* tetragonal MgLiRbCl4 [I4mm]: rSCAN formation energy per atom -2.03 eV/atom
* SrAu5 [F-43m]: PET-MAD-S 1.6 (machine-learned potential) (remark: without LO-TO splitting) highest optical phonon frequency at Γ 194 cm-1
* orthorhombic ThSF2 [Pmmn]: HSE06 lowest optical-branch frequency at the BZ center (negative for an imaginary mode) 69.61 cm-1
* W5Fe [P4/mmm]: PBEsol formation energy per atom 0.09 eV/atom
* Ba2HfTiRh2As4 [C222], on the lattice of Ba2HfTiRh2P4: PBEsol lowest optical-branch frequency at the BZ center (negative for an imaginary mode) 74.05 cm-1
* tetragonal Rh4Ti [I4/mmm]: MS-B86bl mean density of states in a window of roughly ±0.2 eV centred on E_F 1.109 states/eV per atom
* GeSi2 [Imma], -1% biaxial strain in the (001) plane: PET-OMAD-S (machine-learned potential) strain energy E_s 1.729 meV/atom, ⟨σ_∥⟩ (tension positive) -1.349 GPa
* Ca3Ga2O6 [I4/mmm]: AM05 electron effective mass 0.38 m₀
* NaCl-type lanthanum monoxide, (001) in-plane biaxial strain of -3%: HISS+SOC calculated electronic band gap 0.00 eV; vs expt.: unstrained LaO (NaCl type, Fm-3m): band gap = 0 eV (metallic, no gap)
* 1T-chromium ditelluride [P-3m1]: rVV10 lowest optical-branch frequency at the BZ center (negative for an imaginary mode) 98.67 cm-1
* tetragonal Ga2CoSe4 [I-42m], (001) in-plane biaxial strain of +1.5%: rev-vdW-DF2+U+SOC magnetization M 0.00 μ_B/atom
* tetragonal ordered Hf0.5Zr1.5Pt [P4mm]: HSE06 bulk modulus B_0 150 GPa
* LaNbAl4 [F-43m], on the lattice of ScNbAl4: r²SCAN average nearest-neighbor distance 2.748 Å, average distance from the La site to its 16 nearest neighbors 3.092 Å
* trigonal Al2CuNi3 [P3m1]: PBEsol mean density of states in a window of roughly ±0.2 eV centred on E_F 0.919 states/eV per atom, electron spin polarization in an energy window around E_F -18.12 %, G_VRH 56.53 GPa, aggregate Young's modulus Y (VRH) 150.9 GPa, second-order elastic constant C11 220.4 GPa, second-order elastic constant C12 120.8 GPa
* cubic AlRuSr2O6 [Fm-3m]: MS1 (remark: not the ground state) magnetization M 0.30 μ_B/atom
* hexagonal zinc telluride [P63mc], (11-20) in-plane biaxial strain of +3%: WC strain energy E_s 13.77 meV/atom, ⟨σ_∥⟩ (tension positive) 2.779 GPa